First-principles data

We ran r²SCAN+U on La2CuFeO6 (P21/c) and found that its theoretical E_g^dir is 0.89 eV.

We ran HSEsol on Cs₂NaInBi₂ (Ibam) and found that its theoretical E_g^dir is 0.84 eV, its theoretical electronic band gap E_g with SOC included is 0.16 eV and its ρ is 5.67 g cm⁻³.

When MgReO₃ (P1̄) is calculated with HSE, the theoretical E_g^dir is 3.03 eV, the ρ is 8.14 g cm⁻³ and the E_hull (compound itself excluded from the hull) is 37 meV/atom.

When SnNbO₃F (Pna2₁) is calculated with HSE, the theoretical E_g^dir is 2.07 eV, the ρ is 5.17 g cm⁻³ and the E_hull (compound itself excluded from the hull) is 51 meV/atom.

When CdBr2Cl3 (P1) is calculated with HSE, the theoretical E_g^dir is 2.34 eV and the theoretical electronic band gap E_g with SOC included is 2.31 eV.

We ran HSE on Ag2TaSbO6 (Imma) and found that its theoretical E_g^dir is 2.88 eV.

We ran r²SCAN+rVV10 on Cd₃TeO₅ (P2₁) and found that its theoretical E_g^dir is 2.50 eV.

We ran HSE on ReBr₂Cl₂ (Fdd2) and found that its theoretical E_g^dir is 1.86 eV.

We ran HSE on NaYbScS3 (C2/m) and found that its theoretical E_g^dir is 1.40 eV, its ρ is 4.46 g cm⁻³ and its E_hull (compound itself excluded from the hull) is 36 meV/atom.

When KNaRuO₄ (Pna2₁) is calculated with HSE, the theoretical E_g^dir is 2.51 eV.

When Rb₄WS₅ (P2₁) is calculated with HSE, the theoretical E_g^dir is 1.53 eV and the theoretical electronic band gap E_g with SOC included is 1.39 eV.

When MgZn3Se4 (I-42m) is calculated with HSE, the theoretical E_g^dir is 2.62 eV, the ρ is 4.65 g cm⁻³ and the E_hull (compound itself excluded from the hull) is 10 meV/atom.

When CuNb₂Br₂F₁₂ (P1̄) is calculated with HSE, the theoretical E_g^dir is 0.85 eV.

When C7HN (Pnma) is calculated with HSE, the theoretical E_g^dir is 0.38 eV.

We ran r²SCAN on La2PrScSe6 (Pnnm) (no spin) (remark: 4f levels left out) and found that its theoretical E_g^dir is 0.55 eV.

We ran r²SCAN+rVV10 on NaAlTe₂ (I4̄2d) and found that its theoretical E_g^dir is 2.83 eV.

We ran r²SCAN+U on MgMoO₃ (Cmcm) and found that its theoretical E_g^dir is 1.34 eV.

We ran HSE on PdGeS₃ (Pbam) and found that its theoretical E_g^dir is 2.69 eV.

When CoO (Fm-3m) is calculated with r²SCAN+U, the theoretical E_g^dir is 3.00 eV.

When LiFeSe2 (Pna21) is calculated with HSE, the theoretical E_g^dir is 2.21 eV.

When Cr₂VO₅ (P2₁/c) is calculated with r²SCAN+U, the theoretical E_g^dir is 0.73 eV.

We ran r²SCAN on Sr₃ZrO₅ (P4̄n2) and found that its theoretical E_g^dir is 3.88 eV.

When Cu₂O₃ (R3̄c) is calculated with r²SCAN+U, the theoretical E_g^dir is 0.97 eV.

We ran r²SCAN+rVV10 on GaSnTaO6 (P-1) and found that its theoretical E_g^dir is 3.84 eV.